Compound & Space group & Case & Method & Remark & Result \\
\hline
β-Ga2O3 & #12 & iron substitutional on gallium complexed with a lithium interstitial defect (Fe_Ga–Li_i), charge +1, spin 5/2, on the Ga site with 6 O at a mean 2.00 Å, about C1 symmetry, nucleus: Ga with 4 O at 1.83 to 1.86 Å, 3.3 Å from the atom with the most spin & r2SCAN on HSE06 geometries & - & quadrupole coupling eQVzz/h of ⁶⁹Ga 12.9 MHz; net spin on the atom (in its Voronoi cell) 0.007 electrons \\
the reaction MoOCl3* → MoOCl2* + Cl* on Mo(110) precovered with 10.7 NH per nm² & - & 1.12 nm² cell & r2SCAN+rVV10//rev-vdW-DF2 & the same calculation in rev-vdW-DF2 missed its lab check on clean surfaces' barriers; the layer rearranges into a higher form than its reference, and a lower one may exist & energy of the transition state relative to the gas-phase reactant -2.80 eV; energy of the transition state less that on the clean surface, both relative to the gas 2.78 eV \\
bare 4H-SiC(11-20) & - & P atom (in PH2; bonded to 2 H, and to C of the surface) of reacted PH3 (split into PH2 (on C) and H (on Si)), coverage 0.93 per nm² & r2SCAN ΔSCF on r2SCAN+rVV10 geometries & not checked against measurements; other products may be lower & core-level P 2p3/2 binding-energy shift (relative to P bonded to 3 H in gaseous PH3) -0.44 eV; initial-state part of the P 2p3/2 shift (relative to P bonded to 3 H in gaseous PH3) 2.42 eV; final-state (screening) part of the P 2p3/2 shift (relative to P bonded to 3 H in gaseous PH3) -2.86 eV \\
bare monoclinic HfO2(-111) & - & surface O atom (bonded to 2 Hf, and to Ti of the adsorbate; level with the adsorbate-free surface's top heavy atom) beside reacted TiI4 (split into I3Ti (on Hf and O) and I (on Hf)), coverage 0.76 per nm² & r2SCAN+rVV10 & other products may be lower & shortest bond length O-Hf 2.20 Å; longest bond length O-Hf 2.28 Å; bond length O-Ti (to the adsorbate) 1.85 Å \\